Simulation summary

monoclinic Na2Sn3ON2 (space group Cm) by HSE -> theoretical band gap 1.65 eV
Hf3AsN3 (space group C2/m) by r²SCAN, harmonic -> lowest Γ-point optical phonon frequency (r2SCAN, negative if imaginary) 62 cm^-1, max. phonon frequency at q = 0 (r2SCAN, without NAC) 752 cm^-1, lowest cell-doubling phonon frequency (r2SCAN, negative if imaginary) 36 cm^-1, phonon ω_min (r2SCAN, negative if imaginary, else 0) 0 cm^-1, highest lattice vibrational frequency from the r2SCAN meta-GGA 762 cm^-1, r²SCAN mean phonon frequency 311 cm^-1
rhombohedral ordered CdSe0.5S0.5 (space group R-3m) by r²SCAN+rVV10 -> average volume per atom 21.3 Å³/atom
triclinic Mg3C4H4Cl6 (space group P-1) by HSE -> theoretical band gap 3.26 eV
SiTe2 (space group I41/acd) by r²SCAN+rVV10 -> average volume per atom 34.0 Å³/atom
Ba2Gd5Sb3Te4 (space group R-3m) by r²SCAN -> formation enthalpy -1.62 eV/atom
orthorhombic NiPt2Si3 (space group Pnma), (011) facet, no spin by r²SCAN -> vacuum work function 4.90 eV
orthorhombic Be2GaPN4 (space group Pnma) by a search for surface states (r²SCAN) -> theoretical energy range of the band gap covered by surface states 0.39 eV, theoretical in-gap extent of occupied surface states above the bulk VBM 0.22 eV, theoretical extent of unoccupied surface states into the band gap 0.18 eV
rhombohedral ScTa12As8S8 (space group R3m) by r²SCAN -> weighted surface energy of the Wulff shape 1.19 J/m2, proportion of the equilibrium particle surface occupied by the dominant facet type 45 %, flatness of the Wulff construction 2.18, degree of elongation of the equilibrium particle shape 1, equilibrium crystal shape (ECS) sphericity Ψ 0.85, formation energy of a 5 nm nanoparticle -0.815 eV/atom
Y2AlCr2F15 (space group R-3) by r²SCAN (remark: the magnetic order is undecided) -> maximum magnetic moment on an individual atom 2.40 Bohr magnetons, saturation magnetic polarisation J_s 0.00 T, energy gain of the FM state over the most stable alternative spin configuration -11 meV per magnetic atom
orthorhombic Hf2Ta3Si4 (space group Pnma) by r²SCAN -> ρ 11.49 g/cc, ΔE vs. competing phases 10 meV per atom, cohesive energy (E_coh) 6.94 eV/atom, density of states at the Fermi energy 0.33 per eV per atom
Ba3BeO4 (space group R-3c), (0001) surface by HSE06, as a correction to r²SCAN+rVV10 (remark: about 1.1 eV less on a face of like energy) -> ionization energy (HSE06) 4.17 eV, HSE06 electron affinity -0.09 eV
hexagonal Ti13Si3B20 (space group P-6m2) by r²SCAN -> bulk modulus K 225 GPa
orthorhombic LiBe2InTe4 (space group Pmn21) by HSE -> net magnetization 0.00 μ_B/atom
tetragonal AgZnTe2 (space group I-42d), (100) facet by r²SCAN -> vacuum work function 5.13 eV
rhombohedral ordered Na0.75Li0.25BiSe2 (space group R-3m) by r²SCAN+rVV10 -> modulus of elasticity in shear 25 GPa, E 63 GPa